{"formula": "WMoS4", "sg": "P-6m2", "case": "neutral S-on-W antisite, 24-atom cell, from the pure elements", "xc": "MACE-MPA-0+D3(BJ) (machine-learned potential)", "ΔE_f [eV]": 4.94}
{"formula": "MgLa2Au3Ga4", "sg": "P-4m2", "case": "neutral point defect V_{Ga} (site 2 of 3), 30-atom simulation cell, with respect to the elemental phases", "xc": "SOGGA", "remark": "doubtful: it includes the strain energy of another functional's geometry", "ΔE_f [eV]": 1.88}